Computed values

At the PBEsol on r2SCAN+rVV10 geometries level, TiO2:Al (rutile, 2 Al_Ti + 1 V_O in 16 f.u.) (epitaxial (101) film at 50% of the coherent strain on SnO2, lowest in energy of the configurations tested, P1, referred to ideal rutile axes) (remark: not checked against measurements; the rutile cell can't hold a distortion that may lower it; for one orientation of the dopants) shows an average Born effective charge of Al along the a axis of 3.90 e, a ⟨Z*bb⟩ of Al of 3.91 e, a mean Z*cc(Al) of 3.52 e, an average Born effective charge of Ti along the a axis of 5.24 e, a ⟨Z*bb⟩ of Ti of 5.26 e and a mean Z*cc(Ti) of 6.94 e.

At the PBEsol on r2SCAN+rVV10 geometries level, TiO2:Al (rutile, 2 Al_Ti + 1 V_O in 8 f.u.) (epitaxial (100) film at a biaxial strain of -1%, most stable of the arrangements tested, P1 structure, in the ideal rutile frame) (remark: not checked against measurements) shows an average Born effective charge of Al along the a axis of 3.47 e, a ⟨Z*bb⟩ of Al of 3.40 e, a mean Z*cc(Al) of 3.50 e, an average Born effective charge of Ti along the a axis of 5.27 e, a ⟨Z*bb⟩ of Ti of 5.13 e and a mean Z*cc(Ti) of 6.40 e.